Simulation summary

PBEsol on r2SCAN+rVV10 geometries predicts that a substrate-free ZrO<sub>2</sub> film 6 cation layers thick, cut parallel to the (111) plane of the monoclinic P21/c crystal (bare, 1 Ge replacing Zr per 49 Å² cell, dopants in the second cation layer of the film) (remark: not checked against measurements) has a Ge solution energy with rutile GeO<sub>2</sub> as reactant and monoclinic ZrO<sub>2</sub> as product of 0.660 eV per Ge and a Δ(E<sub>vac</sub>,near − E<sub>vac</sub>,far) on doping (faces near to and far from the dopants) of 0.12 eV.